Relaxed structures from a DFT study of RuCl4 adsorbed on Ru(0001) precovered with 23.6 B per nm²

They can include metastable forms and reference structures, such as a clean host or a free molecule. Learned potentials proposed many of the starting structures, and made any amorphous part.

A slab (B24Cl4Ru65), relaxed in rev-vdW-DF2 with the first 32 atoms held:
93
Lattice="10.8425 0 0 -5.4212 9.3898 0 0 0 25" pbc="T T F"
Ru 0 1.565 6
Ru 2.711 1.565 6
Ru 5.421 1.565 6
Ru 8.132 1.565 6
Ru -1.355 3.912 6
Ru 1.355 3.912 6
Ru 4.066 3.912 6
Ru 6.777 3.912 6
Ru -2.711 6.26 6
Ru 0 6.26 6
Ru 2.711 6.26 6
Ru 5.421 6.26 6
Ru -4.066 8.607 6
Ru -1.355 8.607 6
Ru 1.355 8.607 6
Ru 4.066 8.607 6
Ru 1.355 0.783 8.138
Ru 4.066 0.783 8.138
Ru 6.777 0.783 8.138
Ru 9.487 0.783 8.138
Ru 0 3.13 8.138
Ru 2.711 3.13 8.138
Ru 5.421 3.13 8.138
Ru 8.132 3.13 8.138
Ru -1.355 5.477 8.138
Ru 1.355 5.477 8.138
Ru 4.066 5.477 8.138
Ru 6.777 5.477 8.138
Ru -2.711 7.825 8.138
Ru 0 7.825 8.138
Ru 2.711 7.825 8.138
Ru 5.421 7.825 8.138
Ru 2.692 1.573 10.249
Ru 5.401 1.583 10.207
Ru 8.119 1.586 10.208
Ru -1.338 3.879 10.235
Ru 6.806 3.897 10.243
Ru -2.724 6.242 10.236
Ru 0 6.285 10.215
Ru 2.729 6.281 10.213
Ru 0.028 1.579 10.265
Ru 1.39 3.903 10.277
Ru 4.042 3.914 10.285
Ru 5.421 6.261 10.257
Ru -4.047 8.62 10.302
Ru -1.36 8.59 10.279
Ru 1.387 8.591 10.261
Ru 4.062 8.592 10.28
Ru 4.101 0.783 12.345
Ru 6.765 0.8 12.299
Ru 9.484 0.78 12.338
Ru -1.333 5.509 12.319
Ru 1.353 5.502 12.303
Ru 5.348 3.091 12.415
Ru 0.028 3.151 12.385
Ru 4.123 5.457 12.433
Ru 5.488 7.789 12.431
Ru 6.776 5.48 12.485
Ru -2.682 7.815 12.457
Ru 0.034 7.844 12.483
Ru 1.287 0.797 12.563
Ru 8.177 3.033 12.587
Ru 2.754 7.875 12.589
Ru 2.679 3.224 12.734
B 6.644 3.694 13.846
B 2.715 6.157 13.76
B 2.754 1.521 13.934
B -1.235 3.918 13.905
B -2.617 6.21 13.983
B 5.008 9.295 14.037
B 5.582 0.037 14.081
B 7.944 1.407 14.064
B 5.126 4.491 14.113
B 1.77 9.11 14.118
B -0.943 6.678 14.177
B 6.652 6.961 14.185
B -1.236 8.372 14.179
B -4.327 8.677 14.162
B 4.174 2.399 14.278
B 8.034 4.505 14.262
B 1.716 4.782 14.287
B 0.068 4.959 14.255
B -2.782 9.236 14.251
B 3.403 9.278 14.255
B 3.398 4.632 14.356
B 4.073 0.651 14.633
B -1.485 5.295 15.111
B 4.469 3.584 15.465
Ru 6.53 4.174 15.81
Cl 7.438 2.003 15.894
Cl 5.954 6.472 15.897
Cl -1.823 5.097 16.921
Cl 4.365 3.713 17.266

A slab (B24Cl4Ru65), relaxed in rev-vdW-DF2 with the first 32 atoms held:
93
Lattice="10.8425 0 0 -5.4212 9.3898 0 0 0 25" pbc="T T F"
Ru 0 1.565 6
Ru 2.711 1.565 6
Ru 5.421 1.565 6
Ru 8.132 1.565 6
Ru -1.355 3.912 6
Ru 1.355 3.912 6
Ru 4.066 3.912 6
Ru 6.777 3.912 6
Ru -2.711 6.26 6
Ru 0 6.26 6
Ru 2.711 6.26 6
Ru 5.421 6.26 6
Ru -4.066 8.607 6
Ru -1.355 8.607 6
Ru 1.355 8.607 6
Ru 4.066 8.607 6
Ru 1.355 0.783 8.138
Ru 4.066 0.783 8.138
Ru 6.777 0.783 8.138
Ru 9.487 0.783 8.138
Ru 0 3.13 8.138
Ru 2.711 3.13 8.138
Ru 5.421 3.13 8.138
Ru 8.132 3.13 8.138
Ru -1.355 5.477 8.138
Ru 1.355 5.477 8.138
Ru 4.066 5.477 8.138
Ru 6.777 5.477 8.138
Ru -2.711 7.825 8.138
Ru 0 7.825 8.138
Ru 2.711 7.825 8.138
Ru 5.421 7.825 8.138
Ru 2.705 1.586 10.231
Ru 5.38 1.592 10.193
Ru 8.158 1.557 10.207
Ru -1.346 3.87 10.244
Ru 6.803 3.878 10.24
Ru -2.716 6.265 10.22
Ru -0.01 6.294 10.238
Ru 2.727 6.279 10.245
Ru 5.425 6.272 10.232
Ru -1.359 8.596 10.231
Ru 0.004 1.581 10.277
Ru 1.395 3.893 10.285
Ru 4.054 3.921 10.287
Ru -4.053 8.597 10.278
Ru 1.384 8.588 10.261
Ru 4.05 8.61 10.339
Ru 6.737 0.812 12.232
Ru 4.078 0.817 12.307
Ru -1.367 5.515 12.329
Ru 1.318 5.489 12.299
Ru 5.421 3.119 12.365
Ru 0.017 3.172 12.402
Ru 6.775 5.432 12.35
Ru 4.091 5.483 12.432
Ru -0.021 7.872 12.419
Ru 1.396 0.876 12.462
Ru 8.114 3.076 12.502
Ru 5.447 7.794 12.485
Ru 9.6 0.705 12.555
Ru -2.764 7.838 12.577
Ru 2.647 7.937 12.675
Ru 2.731 3.205 12.865
B 8.069 1.373 13.744
B 2.591 6.223 13.763
B -1.404 3.868 13.887
B -1.278 6.912 14.024
B -1.361 8.588 14.032
B -5.153 9.281 13.954
B -3.079 6.291 14.095
B 5.802 6.258 14.079
B 6.909 0.119 14.223
B 5.262 0.43 14.215
B 6.183 4.303 14.189
B 7.82 4.439 14.236
B -0.012 4.695 14.235
B -3.138 9.254 14.176
B 2.396 1.63 14.319
B 4.175 1.99 14.279
B 1.613 4.801 14.303
B 4.606 3.567 14.374
B -4.195 7.696 14.354
B 3.168 9.257 14.387
B 3.246 4.784 14.483
B -1.629 5.403 14.631
B 4.821 5.155 14.8
B 3.701 0.517 15.104
Cl 1.166 2.048 15.77
Cl 3.959 8.862 16.045
Ru -4.468 9.022 16.008
Cl 3.319 0.052 16.889
Cl 6.33 7.104 17.244

A slab (B24Cl4Ru65), relaxed in rev-vdW-DF2 with the first 32 atoms held:
93
Lattice="10.8425 0 0 -5.4212 9.3898 0 0 0 25" pbc="T T F"
Ru 0 1.565 6
Ru 2.711 1.565 6
Ru 5.421 1.565 6
Ru 8.132 1.565 6
Ru -1.355 3.912 6
Ru 1.355 3.912 6
Ru 4.066 3.912 6
Ru 6.777 3.912 6
Ru -2.711 6.26 6
Ru 0 6.26 6
Ru 2.711 6.26 6
Ru 5.421 6.26 6
Ru -4.066 8.607 6
Ru -1.355 8.607 6
Ru 1.355 8.607 6
Ru 4.066 8.607 6
Ru 1.355 0.783 8.138
Ru 4.066 0.783 8.138
Ru 6.777 0.783 8.138
Ru 9.487 0.783 8.138
Ru 0 3.13 8.138
Ru 2.711 3.13 8.138
Ru 5.421 3.13 8.138
Ru 8.132 3.13 8.138
Ru -1.355 5.477 8.138
Ru 1.355 5.477 8.138
Ru 4.066 5.477 8.138
Ru 6.777 5.477 8.138
Ru -2.711 7.825 8.138
Ru 0 7.825 8.138
Ru 2.711 7.825 8.138
Ru 5.421 7.825 8.138
Ru 5.406 1.574 10.207
Ru 8.16 1.575 10.242
Ru 4.053 3.901 10.23
Ru 6.799 3.898 10.241
Ru 0.012 6.271 10.241
Ru 2.69 6.271 10.239
Ru -1.339 8.589 10.241
Ru 1.359 8.598 10.233
Ru 0.023 1.584 10.275
Ru 2.702 1.553 10.26
Ru -1.344 3.882 10.251
Ru 1.37 3.919 10.296
Ru -2.723 6.246 10.26
Ru 5.451 6.29 10.259
Ru -4.063 8.597 10.29
Ru 4.077 8.613 10.265
Ru 4.104 0.772 12.339
Ru 6.765 0.763 12.317
Ru 5.382 3.095 12.319
Ru -1.36 5.531 12.347
Ru 4.051 5.463 12.305
Ru 1.368 0.788 12.413
Ru 9.575 0.777 12.403
Ru 0.055 3.139 12.449
Ru 2.687 7.868 12.408
Ru 8.114 3.084 12.545
Ru 1.328 5.511 12.454
Ru 6.699 5.48 12.514
Ru -2.723 7.797 12.51
Ru 0.025 7.813 12.469
Ru 2.756 3.062 12.598
Ru 5.437 7.822 12.561
B 8.138 1.413 13.746
B 2.795 6.389 13.799
B -1.279 3.965 13.879
B 3.952 8.559 13.899
B 6.522 3.814 13.969
B 1.793 4.082 14.01
B 5.536 0.082 14.14
B 7.981 4.589 14.069
B -1.251 6.832 14.107
B -1.296 8.505 14.105
B 4.117 2.278 14.155
B 3.548 4.527 14.225
B -3.025 6.382 14.188
B 7.162 0.104 14.301
B 2.406 1.653 14.32
B 5.197 5.201 14.268
B 5.985 6.615 14.348
B -4 8.006 14.277
B -2.989 9.292 14.256
B 3.922 0.676 14.63
B 5.018 3.567 14.603
B 8.798 0.327 14.944
B 2.253 5.447 15.033
B -1.769 5.457 15.034
Ru 0.201 4.486 15.164
Cl 1.44 2.3 15.871
Cl 9.292 0.87 16.558
Cl -1.62 4.982 16.841
Cl 1.882 5.712 16.775

A slab (B24Cl4Ru65), relaxed in rev-vdW-DF2 with the first 32 atoms held:
93
Lattice="10.8425 0 0 -5.4212 9.3898 0 0 0 25" pbc="T T F"
Ru 0 1.565 6
Ru 2.711 1.565 6
Ru 5.421 1.565 6
Ru 8.132 1.565 6
Ru -1.355 3.912 6
Ru 1.355 3.912 6
Ru 4.066 3.912 6
Ru 6.777 3.912 6
Ru -2.711 6.26 6
Ru 0 6.26 6
Ru 2.711 6.26 6
Ru 5.421 6.26 6
Ru -4.066 8.607 6
Ru -1.355 8.607 6
Ru 1.355 8.607 6
Ru 4.066 8.607 6
Ru 1.355 0.783 8.138
Ru 4.066 0.783 8.138
Ru 6.777 0.783 8.138
Ru 9.487 0.783 8.138
Ru 0 3.13 8.138
Ru 2.711 3.13 8.138
Ru 5.421 3.13 8.138
Ru 8.132 3.13 8.138
Ru -1.355 5.477 8.138
Ru 1.355 5.477 8.138
Ru 4.066 5.477 8.138
Ru 6.777 5.477 8.138
Ru -2.711 7.825 8.138
Ru 0 7.825 8.138
Ru 2.711 7.825 8.138
Ru 5.421 7.825 8.138
Ru 0.016 1.563 10.24
Ru 2.69 1.576 10.22
Ru 8.122 1.568 10.246
Ru -1.351 3.89 10.238
Ru 6.79 3.909 10.245
Ru -2.717 6.268 10.238
Ru -0.006 6.305 10.245
Ru 2.703 6.279 10.207
Ru 5.452 6.288 10.238
Ru -1.345 8.598 10.248
Ru 5.421 1.568 10.258
Ru 1.387 3.9 10.276
Ru 4.046 3.885 10.257
Ru -4.057 8.599 10.321
Ru 1.38 8.596 10.274
Ru 4.067 8.595 10.25
Ru 9.492 0.796 12.35
Ru -1.358 5.519 12.335
Ru 1.329 5.464 12.318
Ru 4.085 5.457 12.288
Ru 4.033 0.778 12.352
Ru 0.017 3.129 12.359
Ru 5.377 3.1 12.358
Ru 6.714 5.444 12.431
Ru 1.272 0.786 12.508
Ru 6.791 0.78 12.528
Ru 8.103 3.092 12.506
Ru -2.748 7.79 12.58
Ru 0.03 7.817 12.566
Ru 2.724 7.812 12.553
Ru 5.444 7.792 12.639
Ru 2.689 3.23 12.704
B 2.716 6.094 13.74
B -1.264 3.878 13.834
B 8.258 1.532 13.865
B 2.597 1.554 13.929
B 4.03 8.797 13.936
B 5.381 0.251 13.955
B 6.52 3.894 13.983
B 1.484 8.603 14.034
B 8.021 4.569 14.131
B -1.186 6.888 14.11
B -1.341 8.515 14.145
B 4.116 2.282 14.227
B 3.556 4.603 14.245
B 5.253 5.227 14.215
B -2.927 6.288 14.19
B -3.158 9.263 14.244
B 0.206 4.52 14.283
B 1.83 4.694 14.291
B -3.96 7.743 14.325
B -5.065 9.141 14.305
B 4.993 3.6 14.595
B 3.843 0.669 14.701
B -1.412 5.355 14.654
B 5.833 6.601 14.921
Cl 8.437 1.838 15.668
Cl 1.916 8.262 15.857
Ru 4.222 9.202 15.916
Cl 5.123 7.12 16.586
Cl 0.59 1.008 16.732

A slab (B24Cl4Ru65), relaxed in rev-vdW-DF2 with the first 32 atoms held:
93
Lattice="10.8425 0 0 -5.4212 9.3898 0 0 0 25" pbc="T T F"
Ru 0 1.565 6
Ru 2.711 1.565 6
Ru 5.421 1.565 6
Ru 8.132 1.565 6
Ru -1.355 3.912 6
Ru 1.355 3.912 6
Ru 4.066 3.912 6
Ru 6.777 3.912 6
Ru -2.711 6.26 6
Ru 0 6.26 6
Ru 2.711 6.26 6
Ru 5.421 6.26 6
Ru -4.066 8.607 6
Ru -1.355 8.607 6
Ru 1.355 8.607 6
Ru 4.066 8.607 6
Ru 1.355 0.783 8.138
Ru 4.066 0.783 8.138
Ru 6.777 0.783 8.138
Ru 9.487 0.783 8.138
Ru 0 3.13 8.138
Ru 2.711 3.13 8.138
Ru 5.421 3.13 8.138
Ru 8.132 3.13 8.138
Ru -1.355 5.477 8.138
Ru 1.355 5.477 8.138
Ru 4.066 5.477 8.138
Ru 6.777 5.477 8.138
Ru -2.711 7.825 8.138
Ru 0 7.825 8.138
Ru 2.711 7.825 8.138
Ru 5.421 7.825 8.138
Ru 2.717 1.584 10.216
Ru 5.386 1.597 10.192
Ru 8.158 1.559 10.207
Ru -1.346 3.867 10.249
Ru 6.806 3.884 10.242
Ru -2.715 6.267 10.224
Ru -0.013 6.295 10.239
Ru 2.726 6.28 10.242
Ru 5.427 6.277 10.234
Ru -1.358 8.594 10.236
Ru 0 1.583 10.273
Ru 1.392 3.89 10.289
Ru 4.052 3.919 10.302
Ru -4.049 8.591 10.283
Ru 1.382 8.586 10.259
Ru 4.05 8.608 10.335
Ru 6.746 0.808 12.233
Ru 4.088 0.796 12.326
Ru -1.368 5.51 12.336
Ru 1.31 5.493 12.295
Ru 1.38 0.829 12.407
Ru 5.43 3.123 12.368
Ru 0.009 3.172 12.411
Ru 6.774 5.436 12.355
Ru 4.097 5.492 12.428
Ru -0.025 7.87 12.427
Ru 8.111 3.062 12.522
Ru 5.457 7.808 12.489
Ru 9.589 0.703 12.553
Ru -2.767 7.841 12.612
Ru 2.646 7.922 12.654
Ru 2.717 3.26 12.798
B 8.071 1.343 13.77
B 2.589 6.205 13.756
B 2.691 1.508 13.922
B -1.405 3.854 13.901
B -1.285 6.9 14.048
B -5.17 9.36 13.966
B -3.082 6.281 14.108
B 5.805 6.272 14.094
B -1.357 8.565 14.08
B 6.924 0.069 14.213
B 5.286 0.372 14.247
B 6.194 4.312 14.185
B 7.827 4.432 14.247
B -0.011 4.679 14.248
B -3.221 9.273 14.233
B 4.319 1.963 14.263
B 1.613 4.769 14.294
B 4.621 3.569 14.361
B -4.199 7.702 14.375
B 3.181 9.201 14.37
B 3.249 4.761 14.469
B -1.625 5.388 14.645
B 4.823 5.153 14.791
B 3.687 0.563 15.094
Cl 3.948 8.616 15.976
Ru -4.545 9.069 16.009
Cl 0.421 1.965 16.057
Cl 3.153 0.33 16.867
Cl 6.546 7.138 17.245

A slab (B24Cl4Ru65), relaxed in rev-vdW-DF2 with the first 32 atoms held:
93
Lattice="10.8425 0 0 -5.4212 9.3898 0 0 0 25" pbc="T T F"
Ru 0 1.565 6
Ru 2.711 1.565 6
Ru 5.421 1.565 6
Ru 8.132 1.565 6
Ru -1.355 3.912 6
Ru 1.355 3.912 6
Ru 4.066 3.912 6
Ru 6.777 3.912 6
Ru -2.711 6.26 6
Ru 0 6.26 6
Ru 2.711 6.26 6
Ru 5.421 6.26 6
Ru -4.066 8.607 6
Ru -1.355 8.607 6
Ru 1.355 8.607 6
Ru 4.066 8.607 6
Ru 1.355 0.783 8.138
Ru 4.066 0.783 8.138
Ru 6.777 0.783 8.138
Ru 9.487 0.783 8.138
Ru 0 3.13 8.138
Ru 2.711 3.13 8.138
Ru 5.421 3.13 8.138
Ru 8.132 3.13 8.138
Ru -1.355 5.477 8.138
Ru 1.355 5.477 8.138
Ru 4.066 5.477 8.138
Ru 6.777 5.477 8.138
Ru -2.711 7.825 8.138
Ru 0 7.825 8.138
Ru 2.711 7.825 8.138
Ru 5.421 7.825 8.138
Ru 0.048 1.587 10.242
Ru 2.705 1.557 10.22
Ru 5.396 1.596 10.21
Ru 8.128 1.594 10.195
Ru -1.355 3.879 10.246
Ru 6.812 3.915 10.24
Ru 0.001 6.277 10.249
Ru 2.703 6.273 10.227
Ru 4.051 8.588 10.248
Ru 1.387 3.915 10.289
Ru 4.046 3.918 10.265
Ru -2.723 6.257 10.26
Ru 5.449 6.27 10.258
Ru -4.036 8.597 10.342
Ru -1.362 8.582 10.259
Ru 1.374 8.58 10.255
Ru 4.081 0.774 12.323
Ru 6.748 0.769 12.254
Ru 9.523 0.763 12.286
Ru 5.393 3.123 12.342
Ru 0.045 3.152 12.367
Ru -1.36 5.506 12.363
Ru 1.392 5.547 12.406
Ru 4.067 5.532 12.394
Ru 5.415 7.804 12.441
Ru 1.315 0.771 12.547
Ru 0.012 7.837 12.486
Ru 2.681 7.883 12.531
Ru 8.115 3.038 12.582
Ru 2.708 3.2 12.604
Ru 6.706 5.465 12.553
Ru -2.781 7.822 12.737
B 8.14 1.323 13.73
B 10.682 0.015 13.857
B 2.716 1.56 13.879
B -1.223 3.824 13.865
B 6.589 3.833 14.017
B 2.79 6.05 14.064
B -1.173 6.888 14.073
B 6.521 7.074 14.132
B -1.299 8.56 14.115
B 5.609 0.052 14.163
B 4.15 2.384 14.15
B 3.619 4.383 14.203
B 1.879 4.545 14.244
B 8.094 4.506 14.171
B 3.506 9.218 14.179
B 1.805 9.333 14.195
B 0.246 4.463 14.3
B 5.261 5.189 14.309
B -2.84 6.218 14.274
B -2.914 9.344 14.358
B 4.072 0.759 14.604
B 5.104 3.556 14.641
B -1.333 5.331 14.668
B 5.823 6.301 15.454
Ru 4.969 8.302 15.537
Cl 2.965 6.923 15.733
Cl -3.781 9.231 16.061
Cl 9.481 0.171 17.247
Cl 6.07 6.129 17.199
